Formula  Space group  Theory  Result
La6As5F  C2/m, monoclinic  r2SCAN+rVV10  number of electrons in occupied 5d states per La atom 1.9; centroid of the occupied La 5d PDOS (EF = 0) -2.80 eV; number of electrons in occupied 4f states per La atom 0.2; centroid of the occupied La 4f PDOS (EF = 0) -2.10 eV; number of electrons in occupied 4s states per As atom 1.5; centroid of the occupied As 4s PDOS (EF = 0) -10.44 eV
La3CoCu2  Pnma, orthorhombic  r2SCAN meta-GGA  number of electrons in occupied 5d states per La atom 2.4; centroid of the occupied La 5d PDOS (EF = 0) -1.71 eV; number of electrons in occupied 4f states per La atom 0.2; centroid of the occupied La 4f PDOS (EF = 0) -1.50 eV; number of electrons in occupied 3d states per Co atom 7.9; centroid of the occupied Co 3d PDOS (EF = 0) -1.56 eV
Ru2Si  C2/m, monoclinic  r2SCAN meta-GGA  number of electrons in occupied 4d states per Ru atom 7.3; centroid of the occupied Ru 4d PDOS (EF = 0) -3.25 eV; number of electrons in occupied 3p states per Si atom 2.6; centroid of the occupied Si 3p PDOS (EF = 0) -5.14 eV
Sr4MnTiO8  Cmmm  r2SCAN+U  number of electrons in occupied 3d states per Mn atom 4.8; Mn 3d-band center vs. VBM (occupied states) -3.76 eV; number of electrons in occupied 3d states per Ti atom 2.0; Ti 3d-band center vs. VBM (occupied states) -3.02 eV; number of electrons in occupied 2p states per O atom 5.2; O 2p-band center vs. VBM (occupied states) -1.80 eV
C16H16I2O14Zn2  C2  r2SCAN+rVV10  number of electrons in occupied 2p states per O atom 4.9; O 2p-band center vs. VBM (occupied states) -3.77 eV; number of electrons in occupied 5p states per I atom 4.9; I 5p-band center vs. VBM (occupied states) -1.31 eV
tetragonal dimanganese antimonide  -  r2SCAN meta-GGA  number of electrons in occupied 3d states per Mn atom 5.6; centroid of the occupied Mn 3d PDOS (EF = 0) -3.47 eV; number of electrons in occupied 5s states per Sb atom 1.7; centroid of the occupied Sb 5s PDOS (EF = 0) -10.29 eV; number of electrons in occupied 5p states per Sb atom 4.2; centroid of the occupied Sb 5p PDOS (EF = 0) -3.76 eV
YCuO3  P6_3cm, hexagonal  r2SCAN meta-GGA  number of electrons in occupied 4d states per Y atom 1.1; centroid of the occupied Y 4d PDOS (EF = 0) -3.58 eV; number of electrons in occupied 3d states per Cu atom 9.1; centroid of the occupied Cu 3d PDOS (EF = 0) -3.14 eV; number of electrons in occupied 2p states per O atom 4.9; centroid of the occupied O 2p PDOS (EF = 0) -3.06 eV
SrCu4Zn4  I4/m, tetragonal  r2SCAN meta-GGA  number of electrons in occupied 3d states per Cu atom 9.8; centroid of the occupied Cu 3d PDOS (EF = 0) -3.17 eV; number of electrons in occupied 3d states per Zn atom 10; centroid of the occupied Zn 3d PDOS (EF = 0) -7.48 eV
Hg2As3Cl  C2/c  r2SCAN+rVV10  number of electrons in occupied 5d states per Hg atom 9.9; Hg 5d-band center vs. VBM (occupied states) -6.50 eV; number of electrons in occupied 4s states per As atom 1.8; As 4s-band center vs. VBM (occupied states) -10.57 eV; number of electrons in occupied 4p states per As atom 3.5; number of electrons in occupied 3p states per Cl atom 5.7
Li2MnSnBr6  R3, rhombohedral  r2SCAN+U+rVV10  number of electrons in occupied 3d states per Mn atom 5.2; Mn 3d-band center vs. VBM (occupied states) -3.78 eV; number of electrons in occupied 5s states per Sn atom 2.0; Sn 5s-band center vs. VBM (occupied states) -4.96 eV; number of electrons in occupied 5p states per Sn atom 1.4; number of electrons in occupied 4p states per Br atom 5.6
Y7Co6Sn23  P-3m1, trigonal  r2SCAN meta-GGA  number of electrons in occupied 4d states per Y atom 2.3; centroid of the occupied Y 4d PDOS (EF = 0) -2.65 eV; number of electrons in occupied 3d states per Co atom 8.1; centroid of the occupied Co 3d PDOS (EF = 0) -1.71 eV; number of electrons in occupied 5s states per Sn atom 1.5; centroid of the occupied Sn 5s PDOS (EF = 0) -7.39 eV
C19H17ClO2  P-1  r2SCAN+rVV10  number of electrons in occupied 3p states per Cl atom 5.1; Cl 3p-band center vs. VBM (occupied states) -3.06 eV
K2NiF4-type Ca2SiO4  I4/mmm  r2SCAN meta-GGA  number of electrons in occupied 3p states per Si atom 0.9; Si 3p-band center vs. VBM (occupied states) -5.60 eV; number of electrons in occupied 2p states per O atom 5.3; O 2p-band center vs. VBM (occupied states) -2.52 eV
InGaIrO6  P-31c, trigonal  r2SCAN meta-GGA  number of electrons in occupied 4p states per Ga atom 0.7; Ga 4p-band center vs. VBM (occupied states) -4.47 eV; number of electrons in occupied 5d states per Ir atom 6.0; Ir 5d-band center vs. VBM (occupied states) -4.84 eV; number of electrons in occupied 2p states per O atom 4.8; O 2p-band center vs. VBM (occupied states) -3.24 eV
GeIrTe4  C2/m, monoclinic  r2SCAN+rVV10  number of electrons in occupied 4s states per Ge atom 1.6; centroid of the occupied Ge 4s PDOS (EF = 0) -8.57 eV; number of electrons in occupied 4p states per Ge atom 2.5; number of electrons in occupied 5d states per Ir atom 8.1; centroid of the occupied Ir 5d PDOS (EF = 0) -3.02 eV; number of electrons in occupied 5s states per Te atom 1.8
BaHg(SeO4)2  R-3  r2SCAN meta-GGA  number of electrons in occupied 2p states per O atom 4.9; O 2p-band center vs. VBM (occupied states) -2.29 eV